At the PET-OMAD-S (machine-learned potential) level, HfTiSi (P63/mmc) (remark: without LO-TO splitting) shows a highest-frequency Γ mode without LO–TO splitting of 348 cm⁻¹.

When unstrained NaF (Fm-3m) is measured, the band gap is 11.0 eV. At the vdW-DF-cx level, villiaumite (sodium fluoride) (uniaxial [110] strain of +2%) shows a calculated bandgap of 6.16 eV.